{"formula": "Zr5Ga3", "sg": "I4/mcm", "xc": "DFT (PBE)", "net spin moment [μ_B/atom]": 0.00}
{"formula": "NaIF₄", "sg": "I4/mcm", "xc": "r2SCAN meta-GGA", "crystallographic density Dx [g/cm^3]": 3.99, "energy above the lowest-energy combination of other phases [meV per atom]": 36, "cohesive energy Ec [eV per atom]": 2.93}
{"formula": "Zn₂B₂O₅", "sg": "Cm", "xc": "r2SCAN+rVV10", "net spin moment [μ_B/atom]": 0.00}
{"formula": "NaSbTe₂", "sg": "R3̄m", "case": "temperature: 600, carriers: holes, doping: 19", "xc": "derived from strained cells' stresses (r2SCAN+rVV10)", "longitudinal elastic wave velocity vl [km s⁻¹]": 3.4}
{"formula": "BaAuSi", "sg": "P6̄m2", "xc": "DFT (PBEsol)", "volume [Å^3/atom]": 26.3}
{"formula": "La₂AlRhO₆", "sg": "R3̄", "case": "temperature: 300", "xc": "r2SCAN meta-GGA", "largest eigenvalue of κ_lat (r2SCAN, phonon BTE, T = 300 K) [W m-1 K-1]": 3.19, "lattice thermal conductivity along the least conductive direction at 300 K (BTE, r2SCAN) [W m-1 K-1]": 2.66, "anisotropy factor κ_lat(max)/κ_lat(min) at T = 300 K from the BTE with the r2SCAN meta-GGA": 1.20, "isotope-pure κph at T = 300 K, averaged over directions (BTE, r2SCAN) [W m-1 K-1]": 2.84, "r2SCAN average phonon linewidth-to-frequency ratio at 300 K [%]": 3.2, "MFP below which phonons contribute 50% of κ_lat at 300 K (r²SCAN, BTE) [nm]": 3.8}
{"formula": "Na₂CaGeO₄", "sg": "P2₁3", "xc": "r2SCAN, of the electrons alone, at long wavelengths", "refr. index": 1.682, "linear birefringence": 0.000}
{"formula": "YZnSn", "sg": "P63/mmc", "xc": "r2SCAN meta-GGA", "volume [Å^3/atom]": 23.1}
{"formula": "Li₄BeN₂", "sg": "Immm", "xc": "optB86b-vdW", "calculated VBM–CBM gap [eV]": 0.71}
{"formula": "r-BS", "sg": "R3̄m", "case": "temperature: 300, carriers: holes, doping: 19", "xc": "phonons at Γ and the response to a field (r2SCAN+rVV10)", "total (electronic + ionic) dielectric constant passed to AMSET": 6.4, "polar phonon effective energy ħω_eff [meV]": 85}
{"formula": "In₂Te₃S₂", "sg": "Cmc2₁", "xc": "HSE06 hybrid DFT", "calculated VBM–CBM gap [eV]": 1.37}
{"formula": "NaDyTi₂O₆", "sg": "R3", "xc": "DFT (PBEsol)", "crystallographic density Dx [g/cm^3]": 5.63}
{"formula": "Ti₂PbC", "sg": "P6₃/mmc", "xc": "a learned potential, quasi-harmonic to first order, on a structure that the potential relaxed and DFT didn't", "αL (directional avg., 300 K, ML potential) [ppm/°C]": 8.3, "mean linear thermal expansion coefficient from 300 to 1000 K predicted by a machine-learning potential [ppm/°C]": 9.2, "average Grüneisen parameter at 300 K from a machine-learning potential": 1.45, "constant-volume temperature derivative of pressure at 300 K from a machine-learned force field [MPa/K]": 3.23, "linear thermal expansion coefficient along the a axis at 300 K from a machine-learning potential [ppm/°C]": 7.8, "linear thermal expansion coefficient along the b axis at 300 K from a machine-learned potential [ppm/°C]": 7.8}
{"formula": "HfNbSb", "sg": "Pnma", "xc": "r2SCAN meta-GGA", "formation energy [eV per atom]": -0.49}
{"formula": "PbFCl-type CaBrF", "sg": "P4/nmm", "xc": "vdW-DF3-opt2", "calculated minimum direct energy gap [eV]": 5.08}
{"formula": "K2Li5Sb2", "sg": "P-3m1", "xc": "DFT (PBEsol)", "crystallographic density Dx [g/cm^3]": 2.39, "density of states at the Fermi level [per eV per atom]": 0.16}